First-principles data

| Crystal | Case | Method | ¹⁷O isotropic hyperfine coupling constant [MHz] | Anisotropic part b of the ¹⁷O hyperfine interaction (A∥ = a_iso + 2b) [MHz] | ¹⁷O quadrupole coupling constant [MHz] | Voronoi spin population of the atom [electrons] |
|---|---|---|---|---|---|---|
| monoclinic HfO2 | Ti–Li complex (Ti_Hf–Li_i), charge -1, spin 1, about C1 symmetry, nucleus: O with 1 Li at 2.14 Å, 3 Hf at 2.16 to 2.22 Å and 1 Ti at 2.29 Å, 2.29 Å from the atom with the most spin | PBEsol on HSE06 geometries | 1.53 | -0.93 | 0.70 | 0.031 |